First-principles data

r2SCAN meta-GGA gives Pd2Ge (I4/mmm) a lattice constant a of 3.996 Å and a lattice parameter c of 6.175 Å. r2SCAN meta-GGA predicts that Fe replacing Ni (Fe_Ni) (site 1 of 2) in Cs4CdNi3F12 (R-3m) (on 1 of 6 sublattice sites) has a lattice constant a of 6.205 Å, a lattice parameter c of 30.09 Å, a ⟨d⟩ from the doped site to its 6 NNs of 2.049 Å and a lattice volume change on a per-atom basis of 0.570 %. r2SCAN meta-GGA predicts that Sn3SiO8 (Immm) has a lattice constant a of 6.138 Å, a b lattice parameter of 6.540 Å and a lattice parameter c of 6.557 Å. r2SCAN meta-GGA predicts that As replacing Si (As_Si) in Mg2LaSi2 (I4/mmm) (4.17% As doping) has a lattice constant a of 4.341 Å, a lattice parameter c of 11.49 Å, an average distance from the dopant site to its nearest neighbor of 2.611 Å and a lattice volume change on a per-atom basis of 0.137 %. HSE06 hybrid DFT predicts that Mg3VO4 (Cmmm) has a lattice constant a of 6.006 Å, a b lattice parameter of 8.478 Å and a lattice parameter c of 2.970 Å. r2SCAN meta-GGA predicts that Ti replacing Nb (Ti_Nb) (6-fold site) in Nb3B2 (P4/mbm) (on 1 of 18 sublattice sites) has a lattice constant a of 6.199 Å, a lattice parameter c of 3.288 Å, a ⟨d⟩ from the doped site to its 6 NNs of 2.455 Å and a lattice volume change on a per-atom basis of -0.404 %. r2SCAN meta-GGA gives Zr2RuGa3 (P63/mmc) a lattice constant a of 5.243 Å, a lattice parameter c of 8.408 Å, a density ρ of 8.175 g cm⁻³, a mean nearest-neighbour distance of 2.723 Å and a shortest nearest-neighbor distance of 2.598 Å. r2SCAN meta-GGA gives RbTe (P-62m) a lattice constant a of 9.995 Å and a lattice parameter c of 6.719 Å. r2SCAN meta-GGA predicts that P substituting for Se in Sc4As3Se (Pm-3m) (1 in 4) has a lattice constant a of 5.467 Å, a ⟨d⟩ from the doped site to its 6 NNs of 2.648 Å and a lattice volume change on a per-atom basis of -0.355 %. HSE06 hybrid DFT predicts that Ge replacing As (Ge_As) (site 1 of 2) in Rb2As2SSe3 (P1) (on 1 of 8 sublattice sites) has a lattice constant a of 6.774 Å, a b lattice parameter of 6.855 Å, a lattice parameter c of 7.035 Å, a ⟨d⟩ from the doped site to its 4 NNs of 2.495 Å and a lattice volume change on a per-atom basis of 0.848 %. r2SCAN meta-GGA predicts that CrAu6In (P4/mmm) (remark: not the ground state) has a lattice constant a of 4.154 Å and a lattice parameter c of 8.233 Å. r2SCAN meta-GGA gives Ag replacing Cd (Ag_Cd) (site 4 of 4) in Cd4Zn2Se3Te3 (P3m1) (on 1 of 12 sublattice sites) a lattice constant a of 4.348 Å, a lattice parameter c of 21.68 Å, a ⟨d⟩ from the doped site to its 4 NNs of 2.680 Å and a lattice volume change on a per-atom basis of -0.703 %. rVV10 gives GeSbF5 (P1) a lattice constant a of 5.778 Å, a b lattice parameter of 6.240 Å and a lattice parameter c of 7.166 Å. r2SCAN meta-GGA gives Pd replacing Pt (Pd_Pt) in Mg5Rh4Pt (P4/mmm) (on 1 of 4 sublattice sites) a lattice constant a of 3.098 Å, a lattice parameter c of 15.50 Å, a ⟨d⟩ from the doped site to its 8 NNs of 2.727 Å and a lattice volume change on a per-atom basis of 0.102 %. r2SCAN meta-GGA gives PtPd2Ag3 (P-3m1) a lattice constant a of 5.661 Å and a lattice parameter c of 6.932 Å. DFT (PBEsol) gives Cl replacing O (Cl_O) (next to 3 Co and 1 Cu) in Cu2CoCrO4 (C2/m) (on 1 of 16 sublattice sites) a lattice constant a of 4.944 Å, a b lattice parameter of 2.923 Å, a lattice parameter c of 11.53 Å, a ⟨d⟩ from the doped site to its 4 NNs of 2.102 Å and a lattice volume change on a per-atom basis of 3.797 %. r2SCAN meta-GGA gives In2GaAl2As5 (Imm2) a lattice constant a of 4.127 Å, a b lattice parameter of 4.131 Å and a lattice parameter c of 29.27 Å. r2SCAN meta-GGA gives Sr2BeP2 (Cmc21) a lattice constant a of 3.990 Å, a b lattice parameter of 17.04 Å, a lattice parameter c of 7.295 Å, a density ρ of 3.297 g cm⁻³, a mean nearest-neighbour distance of 2.521 Å and a shortest nearest-neighbor distance of 2.130 Å. r²SCAN+D3(BJ) gives Ni2Se3S (C2/m) a lattice constant a of 11.51 Å, a b lattice parameter of 3.491 Å, a lattice parameter c of 11.57 Å, a density ρ of 6.181 g cm⁻³, a mean nearest-neighbour distance of 2.318 Å and a lattice angle β of the conventional cell of 116.8 °. r2SCAN meta-GGA gives N replacing O (N_O) (site 3 of 5) in Lu2TiSiO7 (Cm) (on 1 of 21 sublattice sites) a lattice constant a of 6.742 Å, a b lattice parameter of 9.045 Å, a lattice parameter c of 4.995 Å, a ⟨d⟩ from the doped site to its 2 NNs of 1.806 Å and a lattice volume change on a per-atom basis of 0.820 %. When YbIn3 (Pm-3m) is measured, a = 4.616 Å (ordered Cu3Au type). r2SCAN meta-GGA predicts that AuCu3-type YbIn3 has a lattice constant a of 4.604 Å, a density ρ of 8.804 g cm⁻³, a mean nearest-neighbour distance of 3.256 Å and a shortest nearest-neighbor distance of 3.256 Å. r2SCAN meta-GGA gives MgPb2Sn2Se5 (Imm2) a lattice constant a of 4.196 Å, a b lattice parameter of 6.042 Å and a lattice parameter c of 21.31 Å. r2SCAN meta-GGA predicts that S replacing O (S_O) (next to 2 Sc, 1 V and 1 Zn) in ScZnVO4 (Imma) (on 1 of 16 sublattice sites) has a lattice constant a of 6.031 Å, a b lattice parameter of 6.210 Å, a lattice parameter c of 8.677 Å, a ⟨d⟩ from the doped site to its 4 NNs of 2.339 Å and a lattice volume change on a per-atom basis of 4.256 %. DFT (PBEsol) predicts that N replacing Ni (N_Ni) (site 1 of 2) in SrNi4O8 (R-3m) (6.25% N doping) has a lattice constant a of 5.652 Å, a lattice parameter c of 17.54 Å, a ⟨d⟩ from the doped site to its 6 NNs of 1.984 Å and a lattice volume change on a per-atom basis of 0.235 %.